{"compound": "Y2Sc2InN5", "space_group": "R3m", "method": "PBEsol", "θ_D from elastic constants [K]": 628.8}
{"compound": "Al₃TlP₄", "space_group": "P3m1, no. 156", "method": "HSE06", "θ_D from elastic constants [K]": 397.5}
{"compound": "LiYTe2", "space_group": "R-3m", "method": "PBEsol", "θ_D from elastic constants [K]": 222.9}
{"compound": "AlGa₂As₃", "space_group": "C222₁, no. 20", "method": "PET-OMat-S (machine-learned potential)", "θ_D from elastic constants [K]": 337.7}
{"compound": "Ir₂HfLa", "space_group": "P4/mmm, no. 123", "method": "SG4", "θ_D from elastic constants [K]": 222.7}
{"compound": "GaMoO₄", "space_group": "Cmmm, no. 65", "method": "HSE06", "θ_D from elastic constants [K]": 687.7}
{"compound": "HfRh2Ga", "space_group": "I4/mmm", "method": "HSE06", "θ_D from elastic constants [K]": 357.9}
{"compound": "RuTi₅", "space_group": "Cmmm, no. 65", "method": "PBEsol", "θ_D from elastic constants [K]": 424.4}
{"compound": "Sc₅SbP₄", "space_group": "Immm, no. 71", "method": "PBEsol", "θ_D from elastic constants [K]": 459.4}
{"compound": "CuLu₂La", "space_group": "P4mm, no. 99", "method": "LDA", "θ_D from elastic constants [K]": 187.2}
{"compound": "AgNi₂Sb", "space_group": "Fm3̄m, no. 225", "method": "PBEsol", "θ_D from elastic constants [K]": 248.5}
{"compound": "Sn3ZnSeTe3", "space_group": "Amm2", "method": "PBEsol", "θ_D from elastic constants [K]": 187.2}
{"compound": "CdLi₂SiS₃Te", "space_group": "Cm, no. 8", "method": "PET-MAD-S 1.6 (machine-learned potential)", "θ_D from elastic constants [K]": 272.0}
{"compound": "In₄N₂AsSb", "space_group": "Pmm2, no. 25", "method": "PET-OMAD-S (machine-learned potential)", "θ_D from elastic constants [K]": 221.6}
{"compound": "MoTa₄Ti", "space_group": "C2/m, no. 12", "method": "PBEsol", "θ_D from elastic constants [K]": 277.8}
{"compound": "PoGa₂S₄", "space_group": "I4/m, no. 87", "method": "optB88-vdW", "θ_D from elastic constants [K]": 242.7}